Calculated properties

r2SCAN meta-GGA gives F5 Fr1 Pd2 (Imma) an atomic volume of 17.7 Å^3/atom.